DFT results

r²SCAN run on TiV9W2Si4 (No. 115) finished: theoretical density = 7.67 g/cm^3, E_hull (compound itself excluded from the hull) = 55 meV atom⁻¹, cohesive energy (E_coh) = 5.54 eV per atom, D(EF) = 1.14 per eV per atom
vdW-DF-cx run on Bi2In2Te5 (No. 164) finished: formation energy per atom = -0.2 eV per atom
r2SCAN+rVV10 run on Ag3PS4 (No. 8) finished: formation energy per atom = -0.2 eV per atom
r²SCAN run on ZnTiN2 (No. 156), (01-12) surface finished: surface energy = 1.4 J/m²
r²SCAN run on Dy2IrAu (No. 225) finished: resistivity ρ at 300 K = 14 micro-ohm cm
Boltzmann equation in PET-MAD, on a structure that the potential relaxed and DFT didn't run on Tl3La3Sc4S12 (No. 146), temperature: 300 finished: mean ratio of phonon linewidth to phonon frequency at 300 K from the Boltzmann equation with MLIP force constants = 29.38 %
r2SCAN+U run on K2CoO3 (No. 63) finished: modulus of rigidity (G) = 18 GPa, elastic modulus (E) = 48 GPa
r²SCAN run on Er2O2S (P-3m1) finished: ε∞ (polaron model input) = 4.74, static relative permittivity εs entering the polaron model = 12.8
PBEsol run on Cs2HgCdF6 (No. 225) finished: formation energy per atom = -2.2 eV per atom
r2SCAN+rVV10 run on SrO (No. 194) finished: theoretical E_gap = 3.8 eV [measured: SrO (Fm-3m): band gap = 6.0 eV]
r²SCAN run on Gd2Mn2Ni5Cu3 (No. 160), (01-12) surface finished: surface energy = 1.6 J/m²
r2SCAN with independent particles and HSE06's gap, at long wavelengths run on RbAu (No. 225) finished: long-wavelength birefringence in the independent-particle approximation = 0.000, static refractive index in the independent-particle approximation = 2.12
r2SCAN+D4 run on As (Cmce) finished: formation energy per atom = 0.0 eV per atom [measured: As (yellow): formation enthalpy = 15 kJ/mol (298 K, relative to grey As)]
r2SCAN+rVV10 run on GeIr2Te3 (P21) finished: average volume per atom = 21 A^3/atom
r²SCAN run on Ti6O (No. 163) finished: bulk modulus K = 141 GPa
r2SCAN+rVV10 run on Ca2MgTe3 (R-3m), (01-12) surface finished: surface energy = 0.6 J/m²
r²SCAN run on Li5GaN4 (No. 119) finished: net magnetic moment μ = 0.0 Bohr magnetons per atom
r²SCAN run on Ba3AlN3 (No. 14) finished: net magnetic moment μ = 0.0 Bohr magnetons per atom
r²SCAN run on Ru5Si3 (No. 55), spin-orbit: if heavy finished: α²F-weighted log-average phonon energy from r2SCAN, including any correction for SOC = 15.9 meV, London magnetic penetration depth of the defect-free crystal (r2SCAN plus any SOC correction) = 84 nm, intrinsic coherence length ξ0 (r²SCAN, SOC-corrected where applicable) = 45 nm, relative spread of the superconducting gap over the Fermi surface (r2SCAN, with any SOC correction) = 35 %, product λ⟨ω²⟩ of EPC constant and mean square phonon frequency in r2SCAN, with any SOC correction = 316 meV²
Meep, on r2SCAN run on CsBa2Pd2Si15 (No. 119) finished: polarization extinction ratio (PER) of the wire grid at 365 nm = 46.4 dB, wire-grid transmission for the passed polarisation at 365 nm = 61 %
r²SCAN run on Lu2GeO5 (No. 15) finished: theoretical E_gap = 4.3 eV
r²SCAN run on Cu3Ge (P63/mmc) finished: αV/3 at 300 K (r2SCAN, full QHA) = 21.8 ppm/°C, proportion of the positive part of the thermal expansion coefficient α at 300 K cancelled by phonons with Grüneisen parameter γ < 0, from the r2SCAN functional = 0.00 %
HSE06 run on Cs2MgSnCl6 (No. 225) finished: theoretical minimum direct energy gap = 4.25 eV
PBEsol-1/2 run on Cs8Ga27Sb19 (No. 146) finished: PBEsol-1/2 band gap = 0.86 eV